## ordered YGa1.5Al0.5 (space group Cm, No. 8)
r2SCAN results
elastic stiffness constant C44: 73.3 GPa
elastic stiffness constant C55: 40.8 GPa
elastic stiffness constant C66: 66.4 GPa
elastic stiffness constant C15: -7.7 GPa
elastic stiffness constant C25: 9.3 GPa
elastic stiffness constant C35: -5.6 GPa

## La2Rh5ZnB2 (space group P4/mbm)
r2SCAN results
mean net atomic charge of La from Bader analysis: 1.41 e
mean net atomic charge of Rh from Bader analysis: -0.53 e
mean net atomic charge of Zn from Bader analysis: 0.17 e
mean net atomic charge of B from Bader analysis: -0.18 e

## intermetallic Cu2Au6Zn (space group P42/mnm, No. 136)
r2SCAN results
free-carrier plasma energy without interband screening: 7.25 eV
lowest principal unscreened plasma frequency: 6.89 eV
plasmonic figure of merit −ε′/ε″ at 633 nm: 2.5
solar absorptance α_s (opaque): 21 %
T_vis of a 10 nm film: 48 %
width of the energy range where the principal components of Re ε differ in sign: 0.00 eV

## tin dioxide (space group I4/m, No. 87)
r2SCAN results
G: 36.4 GPa
modulus of elasticity in tension: 98.2 GPa
Poisson coefficient: 0.35
mass density: 5.53 g/cm^3
B: 105 GPa
universal anisotropy index (5G_V/G_R + K_V/K_R − 6): 7.1
expt.: SnO2 (P42/mnm): shear modulus = 98 GPa (polycrystal, 293 K), Young's modulus = 263 GPa (298 K), Poisson's ratio = 0.291 (polycrystal, 293 K), bulk modulus = 212.3 GPa (adiabatic); SnO2 (phase not stated): density = 6950 kg/m³ (tetragonal)